At the OFR2 level, C54 titanium disilicide in Fddd (remark: doubtful: it includes the strain energy of another functional's geometry) shows a heat of formation of -0.52 eV atom⁻¹. Experimentally, it has a formation enthalpy of -42.9 kcal/mol (orthorhombic).
At the PBEsol level, the (110) facet of In2Y3La in Pmc2_1 (14.0 Å film) shows a calculated bandgap energy of 0.00 eV.
According to r²SCAN, SnZr4C2Se in P-6m2 (remark: doubtful) has an electronic DOS in a window of about ±0.4 eV centered on the Fermi energy of 0.279 states/eV per atom.
According to PBEsol, the (100) surface of MnPdP in P4/nmm (3.6 Å film) has a surface formation energy of 1.77 J/m².
According to PBEsol, Sc6N5 in C2/m has an electronic DOS in a window of about ±0.4 eV centered on the Fermi energy of 0.244 states/eV per atom, a shear modulus (VRH average) of 135.8 GPa, a Young's modulus (Voigt–Reuss–Hill average) of 323.6 GPa, a Hill-averaged Poisson ratio of 0.192, a longitudinal acoustic velocity (polycrystalline average) of 9.234 km/s and a transverse elastic wave velocity in the polycrystal of 5.702 km/s.
According to PBEsol, V7W6 in R-3m has a lowest zone-center optical phonon frequency (negative if imaginary) of 77.63 cm^-1.
According to r²SCAN, S substituting for N in MgGa2GeN4 in I-42m (5% S) has a lattice parameter a of 4.632 Å, a length of lattice vector c of 8.942 Å, an average bond length at the dopant site (4 nearest neighbors) of 2.301 Å and a change in average atomic volume of 4.010 %.
At the SevenNet-0 (machine-learned potential) level, Cr3W3Pt2 in R32 shows a transverse elastic wave velocity in the polycrystal of 1.811 km/s and a θD from the mean sound velocity of 250.3 K.
According to r²SCAN+rVV10, Pd2MnO6 in P-31m has an atomic volume of 11.0 Å^3/atom.
According to WC, the (11-20) facet of Zn3Cd2Se5 in R3m (4.1 Å film) has an ionization potential of 5.98 eV.
According to HSE06, a (010) surface slab of SnAg2Se3 (about 13 Å thick ({110} on the underlying cubic axes), with S for the outermost Se) has an EA of 5.18 eV.
At the PBEsol+DMFT level, indium-site mercury in InPtCoHf in R3m (1 in 8) shows a maximum long-time d-shell magnetic moment in the paramagnetic phase of 1.237 μB and a max. instantaneous d moment of 1.667 μB.
According to N12, Pb7S4Se3 in Cm has a calculated largest spacing between adjacent energy levels near the Fermi level of 0.530 eV and a calculated energy gap between occupied and unoccupied states of 0.530 eV.
According to WC, oxygen-site nitrogen (site 1 of 2) in WNaKO2F4 in P4/nmm (25% N) has a calculated energy gap between occupied and unoccupied states of 0.847 eV.
At the PBEsol level, the (10-11) facet of Ir6Nb7 in R-3m (8.9 Å film) shows an electronic DOS in a window of about ±0.2 eV centered on the Fermi energy of 1.033 states/eV per atom.
According to PBEsol+SOC, the (10-10) surface of Fe3As in P63/mmc (8.7 Å film) has an electronic DOS in a window of about ±0.2 eV centered on the Fermi energy of 0.756 states/eV per atom, a largest atomic spin magnetic moment of 2.483 μB and a maximum absolute site-resolved orbital moment m_orb of 0.060 μB.